First-principles data

r2SCAN+rVV10 gives InAlS<sub>3</sub> (Cmc2<sub>1</sub>, No. 36) a specific heat c<sub>v</sub> at 298 K of 0.460 J/(g K).
DFT (r2SCAN) gives LaAgO<sub>3</sub> (Pbcm, No. 57) a maximum phonon wavenumber of 648 1/cm, a highest LO phonon frequency at Γ of 648 1/cm, an average phonon frequency of 302 1/cm, a Debye temperature from the mean lattice vibrational frequency of 580 K, a width of the widest forbidden frequency range between phonon bands of 49 1/cm and a ZPE of 56.2 meV per atom.
DFT (r2SCAN) gives Ba<sub>4</sub>ZrTi<sub>3</sub>O<sub>12</sub> (I4mm, No. 107) a heat of formation of -3.4 eV atom⁻¹.
r2SCAN with spin–orbit coupling gives electron carriers in ZnTa<sub>2</sub>O<sub>6</sub> (P4<sub>2</sub>/mnm, No. 136) a thermopower at room temperature for a doping level of 1e+18 cm⁻³ of -694 uV/K, a thermopower at room temperature for a doping level of 1e+19 cm⁻³ of -496 uV/K, a thermopower at room temperature for a doping level of 1e+20 cm⁻³ of -298 uV/K and a thermopower at room temperature for a doping level of 1e+21 cm⁻³ of -109 uV/K.
r2SCAN+U gives LaFeTeO<sub>6</sub> (P-31c, No. 163) a minimum Te–O interatomic distance of 1.93 Å, a minimum Fe–O interatomic distance of 2.03 Å and a minimum La–O interatomic distance of 2.46 Å.
DFT (r2SCAN) gives CaZn<sub>7</sub>O<sub>8</sub> (P3m1, No. 156) an ion-clamped dielectric constant of 4.16, an ionic contribution to the dielectric constant of 4.81, a refractive index (RI) of 2.04, a Δn of 0.004, a normal-incidence reflectivity from ε<sub>∞</sub> of 0.117 and an electronic contribution to the polarizability of 24.3 Å³ per formula unit.
DFT (r2SCAN) predicts that SrZn<sub>2</sub>As<sub>2</sub> (P-3m1, No. 164) has a Fröhlich polaron constant α of conduction electrons of 0.427, a polaronic binding energy of a conduction electron of 11 meV, a polaron mass for electrons of 0.19 m_0, a Fröhlich coupling constant α for holes of 0.480, an E<sub>b</sub> (hole polaron) of 13 meV and a polaron-renormalized hole effective mass of 0.33 m_0.
HSE06 with spin–orbit coupling gives electron carriers in Ti<sub>3</sub>SnO<sub>8</sub> (Immm, No. 71) a thermopower at 600 K for a doping level of 1e+18 cm⁻³ of -660 uV/K, a thermopower at 600 K for a doping level of 1e+19 cm⁻³ of -463 uV/K, a thermopower at 600 K for a doping level of 1e+20 cm⁻³ of -274 uV/K and a thermopower at 600 K for a doping level of 1e+21 cm⁻³ of -127 uV/K.
r2SCAN+U predicts that Sr3Cr2Ge3O12 (Ia-3d) has a magnetic moment per atom of 0.0 Bohr magnetons per atom.
DFT (r2SCAN) gives Ca<sub>7</sub>CuPt<sub>2</sub>O<sub>12</sub> (C2, No. 5) a minimum Cu–O interatomic distance of 1.98 Å, a minimum Pt–O interatomic distance of 2.01 Å and a minimum Ca–O interatomic distance of 2.27 Å.
DFT (r2SCAN) gives LaCuMnSe<sub>3</sub> (P2<sub>1</sub>/m, No. 11) (at T = 300 K) a lattice thermal conductivity along the a axis of 1.0 W/m·K, a κ<sub>ph</sub> ∥ b of 1.8 W/m·K and a κ<sub>L</sub> along c of 1.4 W/m·K.
DFT (r2SCAN) predicts that ZnH<sub>2</sub>C<sub>4</sub>O<sub>4</sub> (C2/c, No. 15) has a 1D u<sub>rms</sub>(Zn) at 0 K of 0.048 Å, a 1D u<sub>rms</sub>(H) at 0 K of 0.151 Å, a 1D u<sub>rms</sub>(C) at 0 K of 0.065 Å and a 1D u<sub>rms</sub>(O) at 0 K of 0.070 Å.
DFT (r2SCAN) gives Cs<sub>3</sub>B<sub>6</sub>H<sub>12</sub>Se<sub>4</sub>Br (P6<sub>3</sub>mc, No. 186) a Fröhlich polaron constant α of conduction electrons of 6.77, a Fröhlich coupling constant α for holes of 13.9 and a mean polar LO phonon energy of 14 meV.
r2SCAN+U gives MnVO4 (Imma) (at 300 K) a heat-carrier mean free path (median) of 29 nm, a median heat-carrier speed of 3.8 km s⁻¹ and a κ-weighted median phonon relaxation time of 6.7 ps.
DFT (r2SCAN) predicts that KCaF<sub>3</sub> (Pnma, No. 62) has a u<sub>rms</sub>(F) along a at 298 K of 0.148 Å, an RMS atomic displacement (F, b axis, 298 K) of 0.153 Å and an rms displacement of F along c at 298 K of 0.145 Å.
r2SCAN with spin–orbit coupling gives electron carriers in Ba<sub>3</sub>Sc<sub>2</sub>WO<sub>9</sub> (P-3m1, No. 164) a maximum PF/τ at room temperature of 27 ×10¹⁰ W/(m K² s), a maximum PF/τ at 600 K of 43 ×10¹⁰ W/(m K² s) and a maximum PF/τ at 900 K of 48 ×10¹⁰ W/(m K² s).